Computed values

[PET-OMat-S (machine-learned potential)] PdAu6In [I4/mmm]: V/N = 18 Å^3/atom
[SCAN] Hf2CrMn [Fm-3m, No. 225]: E_f = -0.1 eV/atom
[DFT-HSE06] NaPbSeF [P4/nmm]: electron effective mass m* = 0.36 m_0
[DFT-PBEsol] Mn3Fe2Ni [P3m1, No. 156]: frequency of the lowest Γ-point optical mode (negative values denote imaginary frequencies) = 89.42 cm^-1